Calculated properties

Ge(100)-(2×1), with one H on each dimer atom, reaction Ge-H* + ZrCp(NMe2)3 → Ge-NMe2* + ZrH(C5H5)(NMe2)2 (ligand's swap with surface hydrogen), 1.28 nm² cell; transition-state theory on HSE06-D3(BJ)//r²SCAN+rVV10 (remark: not checked against measurements; a lower path may exist; the products lie above the transition state); common logarithm of the rate constant in s⁻¹ for the adsorbed reactant to cross the barrier at 100 °C: -1.0; common logarithm of the rate constant in s⁻¹ for the adsorbed reactant to cross the barrier at 200 °C: 1.6; common logarithm of the rate constant in s⁻¹ for the adsorbed reactant to cross the barrier at 300 °C: 3.4; common logarithm of the rate constant in s⁻¹ for the adsorbed reactant to cross the barrier at 400 °C: 4.6
α-cristobalite SiO2(101) with 4.9 single silanols per nm², reaction O-AlEt2* + OH → O-AlEt(CH2CH2)* + H2O (hydrogen abstraction by a radical; following O-H* + AlEt3 → O-AlEt2* + C2H6; the grafted Al is bonded to one O and one OH of the surface), 1.63 nm² cell; r²SCAN+rVV10 (remark: not checked against measurements); ΔE from infinitely separated reactants to infinitely separated products: -1.01 eV; energy change on going from infinitely separated reactants to surface-bound products, before any desorb: -1.49 eV; volatile by-product desorption energy: 0.48 eV
reaction (MeCp)* + O* → cyclo[C(CH$_{2}$)CHCHCHCH]* + OH* on Rh(100); r²SCAN+rVV10//rev-vdW-DF2 (remark: the same calculation in rev-vdW-DF2 missed its lab check); barrier height from the separately adsorbed reactants: 0.80 eV
(0001) face of hexagonal-phase La$_{2}$O$_{3}$ after hydroxylation, with OH at an areal density of 10.0 nm⁻², C atom (bonded to 3 H and C) of intact adsorbed acetic acid, coverage = 0.83/nm2; r²SCAN on r²SCAN+rVV10 geometries (remark: one of several forms of this termination; the surface is metastable, as it has a lower form; at best metastable, as a reacted form is lower; a bond of the surface opens; a little less sure, as it converged slowly); QTAIM charge of C in the presence of the core hole, including the hole's charge: -1.08 e; change in adsorbate Bader electron population from the ground state to the core-hole state (overestimates electron transfer): 0.18
Al(N(CH3)2)3 adsorbed on Al/Ni-terminated NiAl(110) precovered with 8.5 CO per nm², 1.64 nm² cell; optB88-vdW//rev-vdW-DF2 (remark: the same calculation in rev-vdW-DF2 missed its lab check on clean surfaces; it binds differently on the clean surface); weakening of adsorption relative to the clean surface (positive if weaker): 1.75 eV
amorphous In-Ga oxide (In:Ga = 1:2), Ga atom (bonded to 5 O; 2.80 Å from the defect) at interstitial H (charge -1; as a hydroxyl; nearest metals Ga at 2.4 Å, Ga at 2.5 Å, Ga at 2.7 Å, Ga at 2.8 Å and In at 3.2 Å); DFT-r2SCAN (remark: not checked against measurements; a learned potential made the glass; it may ionize in a larger cell; metals trap two of the electrons, and in HSE06 such forms are almost never as stable as charge +1; without the cell's charged background, about 0.2 eV higher per unit of positive charge; with the core hole its sign may differ); Ga 1s binding energy shift in the initial-state approximation, relative to the Ga mean in the pristine film: -0.03 eV; initial-state chemical shift of the Ga 1s XPS binding energy from the same atom's defect-free value: 0.13 eV
indium zinc oxide (amorphous, 1 In per 2 Zn), O atom (bonded to 1 In and 3 Zn; 3.24 Å from the defect) at interstitial H (charge -1; as H on metal; nearest metals Zn at 1.8 Å, In at 2.0 Å, Zn at 2.8 Å, Zn at 3.0 Å and In at 3.0 Å); LAK on r²SCAN geometries (remark: such values missed their lab check; a learned potential made the glass; usually not the lowest form at this charge); ¹⁷O quadrupole coupling constant (C_Q): -1.70 MHz
fragmentation of adsorbed AlH(CH$_{2}$CHCH$_{2}$) into AlH and CH$_{2}$CHCH$_{2}$ adspecies on Al-terminated Ni$_{2}$Al$_{3}$(10-11); rev-vdW-DF2 (remark: this method missed its lab check; the saddle has no imaginary mode on a rigid slab; the barrier may be too low, as DFT didn't follow the whole path; the barrier may be far too high, as the path may not begin at the reactant's lowest pose); reaction barrier measured from the adsorbed reactant: 0.70 eV
the reaction Ru(CH2CHCHCH2)(CO)3* → Ru(CH2CHCHCH)(CO)3* + H* on Ru(0001) precovered with 10.1 H per nm², 1.59 nm² cell; harmonic transition-state theory on r²SCAN+rVV10//rev-vdW-DF2 (remark: the same calculation in rev-vdW-DF2 missed its lab check on clean surfaces' barriers; a ligand is bound by another atom than usual; the search may have missed a lower arrangement of the layer; may be too fast, as any rise to the separated fragments isn't counted); log10(k$_{1}$/s⁻¹), forward step, T = 200 °C: 8.0; log10(k$_{1}$/s⁻¹), forward step, T = 300 °C: 8.9; log10(k$_{1}$/s⁻¹), forward step, T = 400 °C: 9.6
a free-standing (001) film of 6 cation layers cut from antipolar orthorhombic (Pbca) Hf0.5Zr0.5O2, indexed on a 10.0 × 5.2 × 5.1 Å cell, Hf and Zr in alternate planes, bare, doped with 2 Gd for Hf and 1 O vacancy per 53 Å² cell, dopants in the second cation layer; one-shot HSE06 on r²SCAN+rVV10 orbitals and geometries (remark: not checked against measurements; includes a lasting rearrangement of the host); dopant solution energy (bixbyite Gd$_{2}$O$_{3}$ consumed, monoclinic HfO$_{2}$ formed): -0.388 eV per Gd
rutile SnO$_{2}$, Pt$_\text{Sn}$, charge +1, spin 1/2, about D2h symmetry, nucleus: Sn with 6 O at 2.06 to 2.08 Å, 3.2 Å from the atom with the most spin, mean of 2 alike; r²SCAN on HSE06 geometries; local spin population from Voronoi analysis: -0.001 electrons
a-InGaZnO (In:Ga:Zn = 1:2:1), O atom (bonded to 2 Ga and 2 Zn; 3.58 Å from the defect) at an O vacancy holding one H (charge -1; as H on metal; the missing O was bonded to 2 Ga and 1 Zn; nearest metals Ga at 1.4 Å, Ga at 2.1 Å, Zn at 2.6 Å, Ga at 2.9 Å and Ga at 3.1 Å); LAK on r²SCAN geometries (remark: such values missed their lab check; a learned potential made the glass; it may ionize in a larger cell; metals trap two of the electrons, and in HSE06 such forms are almost never as stable as charge +1); ¹⁷O quadrupole coupling constant (C_Q): -3.09 MHz
a 6-atom In cluster on monolayer 1T-PtSe2, unreacted with the surface; rev-vdW-DF2 (remark: the same calculation in r2SCAN+rVV10 missed its lab check); E$_{upright}$/heaped − E$_{flat}$: 0.29 eV
α-Al2O3 (space group R-3c), Os on Al's site, charge +3, spin 1, about C1 symmetry; DD-PBE0 on HSE06 geometries; total net spin on aluminum atoms: 0.04 electrons; total net spin on oxygen atoms: 0.62 electrons; total net spin on osmium atoms: 1.34 electrons
structurally amorphous Ti$_{60}$Al$_{15}$C$_{25}$, prepared by melt quenching, static atoms; PBEsol + Kubo-Greenwood (remark: the same calculation in r2SCAN missed its lab check on glasses; some light atoms bonded to each other; a learned potential made the glass); electrical resistivity in the T → 0 limit: 205 μΩ cm
MgO (space group Fm-3m), interstitial Zn, neutral; HSE06 (partly with r²SCAN force constants) + T-matrix and Boltzmann transport (remark: the same calculation in r2SCAN missed its lab check); phononic thermal conductivity at room temperature with 1 × 10¹⁷ defects per cubic centimeter: 54.8 W m-1 K-1; lattice thermal conductivity at room temperature for a defect concentration of 1 × 10¹⁸ cm⁻³: 54.1 W m-1 K-1; k$_{L}$ (300 K, defect conc. 1e19 cm⁻³): 48.9 W m-1 K-1; lattice thermal conductivity (LTC) with 1 × 10^20 defects/cm^3 at room temperature: 30.0 W m-1 K-1; 300 K lattice thermal conductivity at a defect density of 1E21 cm-3: 10.7 W m-1 K-1
P_O in free-standing monolayer BiOCl; DFT-HSE06 (remark: such sites, shapes and spins missed their lab check); net magnetic moment from spin at q = 0: 1 μB; d(P–Bi) to the nearest neighbour at q = 0: 2.60 Å; Bader partial charge on the P atom, cell charge 0: -0.52 e; net magnetic moment from spin at q = -1: 0.0 μB; d(P–Bi) to the nearest neighbour at q = -1: 2.58 Å; Bader partial charge on the P atom, cell charge -1: -0.74 e
gaseous SiCl(NMe2), name: chloro(dimethylamido)silicon; G0W0@ωB97X-D3(BJ)//ωB97X-D3(BJ); binding energy of occupied level 7 counted down from the HOMO, degenerate levels counted once: 14.4 eV; binding energy of occupied level 8 counted down from the HOMO, degenerate levels counted once: 15.0 eV; binding energy of occupied level 9 counted down from the HOMO, degenerate levels counted once: 15.9 eV; binding energy of occupied level 10 counted down from the HOMO, degenerate levels counted once: 16.2 eV; binding energy of occupied level 11 counted down from the HOMO, degenerate levels counted once: 17.4 eV
Hf$_{2}$Si$_{2}$O$_{5}$N$_{2}$ in non-crystalline form, reaction Si-N + HCl → Si-Cl + H-N of one molecule with one Si-N bond, attack at Si bearing 2 O and 2 N, one 1.72 Å bond chosen as representative, leaving N attached to 3 Si with its other bonds 109° and 128° from it; transition-state theory on r²SCAN+rVV10 (remark: not checked against measurements; a learned potential made the glass; other bonds change too; the search is unsure in glasses with a metal; includes the molecule's move from another atom, where it may react more easily; the attacked bond doesn't fully break; no tunnelling or back reaction); log₁₀ k (k in s⁻¹, from the reactant complex, 400 °C): 11.7; log₁₀ k (k in s⁻¹, from the reactant complex, 900 °C): 12.2
pristine (110) facet of Ta, ordered monolayer of the thiol C6H5F9S (R-SH → RS* + ½ H2, R = 1H,1H,2H,2H-perfluorohexyl), 2.61 molecules/nm², 1 per cell; rev-vdW-DF2; number of gauche dihedrals in the tail chains: 0 per cell; avg. no. of bonds to substrate: 4 per molecule; average adsorbate–substrate bond length d(S–Ta): 2.59 Å
As$_{2}$Se$_{3}$ in non-crystalline form, reaction As-Se + HCl → As-Cl + H-Se of one molecule with one As-Se bond, at one 2.4 Å bond picked as typical, with the attacked As bonded to 3 Se, and the leaving Se to 1 Se and 1 As at an angle of 97° to the bond; r²SCAN on r²SCAN+rVV10 geometries (remark: not checked against measurements; a learned potential made the glass; includes a lasting rearrangement of the glass); pre-reaction complex (PRC) formation energy from the free gas molecule and the empty glass host: -0.15 eV
gallium zinc oxide (amorphous, 2 Ga per 1 Zn), Zn atom (bonded to 4 O; 3.84 Å from the defect) at an O vacancy holding one H (charge +1; as H on metal; the missing O was bonded to 2 Ga and 1 Zn; nearest metals Ga at 1.8 Å, Zn at 2.1 Å, Ga at 2.7 Å, Ga at 3.6 Å and Ga at 3.6 Å); LAK on r²SCAN geometries (remark: such values missed their lab check; a learned potential made the glass); zinc-67 quadrupolar coupling C_Q: 28.2 MHz
indium zinc oxide (amorphous, 5 In per 1 Zn), H atom (neighbours Zn at 1.65 Å (which has 3 O), In at 1.90 Å (5 O); nearest O at 2.66 and 2.86 Å) at an O vacancy holding two H (charge 0; as two H on metals; the missing O was bonded to 2 In and 1 Zn; nearest metals Zn at 2.0 Å, In at 2.2 Å, In at 2.5 Å, Zn at 2.7 Å and In at 3.5 Å); DFT-r2SCAN (remark: such values missed their lab check, which had only other elements; a learned potential made the glass; includes a lasting rearrangement of the glass); ²H quadrupole coupling constant C_Q: 0.058 MHz; EFG asymmetry parameter η: 0.49
the aqueous equilibrium [Pt(H2O)4]²⁺ + C10H12N2O8⁴⁻ ⇌ [Pt(C10H12N2O8)]²⁻ + 4 H2O, ligand, in any protonation state: ethylenediaminetetraacetate; r²SCAN-D4/SMD//B3LYP-D4 with 12 explicit outer waters (remark: the same calculation in ωB97M-V/SMD missed its lab check; the method's mean absolute error on like measurements is 2.9 log units); log10 of the association constant at 25 °C: 38.2
pristine platinum (111) substrate, surface Pt atom (bonded to 9 Pt, and to N and 3 Si of the adsorbate; 0.1 Å below the adsorbate-free surface's top heavy atom) beside reacted trisilylamine (split into H3NSi3 (on Pt) and 6 × H (on Pt)), coverage = 0.94/nm2; RPBE ΔSCF on r²SCAN+rVV10 geometries (remark: its lab check passed, but had no case like this; other products may be lower); Pt 4f7/2 core-level binding energy relative to E$_{F}$ (calibrated against one experimental peak): 71.31 eV; Pt 4f7/2 binding energy shift relative to the substrate peak: 0.25 eV
bare Ir(100) following fluorine adsorption, 13.6 × 10¹⁴ cm⁻² F added, reaction F(g) → F(surface), lateral cell area of 1.18 nm²; RPBE//r²SCAN+rVV10 (remark: r2SCAN+rVV10 missed its lab check); mean reaction energy between zero coverage and this coverage: -3.15 eV
the reaction Al(CH3)3* → Al(CH3)2* + CH3* on Al-terminated RuAl(100) precovered with 14.9 F per nm², 1.07 nm² cell; rev-vdW-DF2 (remark: this method puts whole depositions too far uphill; the surface itself rearranges); Δ$_{r}$E for separately adsorbed species: -0.66 eV
a-InGaZnO (In:Ga:Zn = 5:1:6), O atom (neighbours In at 2.09 Å (which has 5 O), Zn at 2.15 Å (4 O), Zn at 2.16 Å (5 O), In at 2.26 Å (6 O)), quenched structure 5, no defects; DFT-r2SCAN (remark: not checked against measurements; a learned potential made the glass); O 1s binding energy shift in the initial-state approximation, relative to the O mean in the pristine film: 0.27 eV
one Mo atom filling a single Ti vacancy 3.1 Å beneath the Si/Ti-terminated (210) facet of TiSi, setting with a > c > b; BEEF-vdW on rescaled rev-vdW-DF2 geometries (remark: the same calculation in rev-vdW-DF2 missed its lab check on pure metals); Mo_Ti defect formation energy with chemical potentials from solid Mo and solid Ti: 0.75 eV; segregation energy E$_{seg}$ with respect to the same type of site at a depth of 5.1 Å (negative if this site is favoured): -0.10 eV
TiN (space group Fm-3m, cubic), ordered alloy with Hf substituting for 1 of 8 Ti atoms, neutral Ti7HfN8 cell of symmetry Fm-3m, in tension along [100], other stresses relaxed; DFT-PBEsol; Cauchy stress at 13.7% tensile strain: 34.5 GPa; Cauchy stress at 15% tensile strain: 34.4 GPa; Cauchy stress at 17.5% tensile strain: 33.6 GPa
a-InGaZnO (In:Ga:Zn = 4:1:1), O atom (bonded to 1 In and 2 Ga; 2.88 Å from the defect) at an O vacancy (charge 0; the missing O was bonded to 2 In and 1 Ga; nearest metals Ga at 1.6 Å, In at 1.8 Å, In at 2.5 Å, In at 3.3 Å and In at 3.5 Å); DFT-r2SCAN (remark: such values missed their lab check; a learned potential made the glass); ¹⁷O quadrupole coupling constant (C_Q): 4.87 MHz; EFG asymmetry parameter η: 0.56
a-InGaZnO (In:Ga:Zn = 1:3:2), O atom (of a hydroxyl; neighbours Ga at 1.88 Å (which has 5 O), In at 2.59 Å (6 O); H at 0.968 Å; 0.97 Å from the defect) at interstitial H (charge +1; as a hydroxyl; nearest metals Ga at 2.4 Å, Zn at 2.6 Å, In at 3.0 Å, Ga at 3.1 Å and Zn at 3.3 Å); r²SCAN with a full core hole (remark: such values missed their lab check; a learned potential made the glass); O K-edge XANES onset shift (same atom, with defect minus without): 1.35 eV; E$_{centroid}$(with defect) − E$_{centroid}$(without defect) for the same atom's O K-edge absorption: 0.67 eV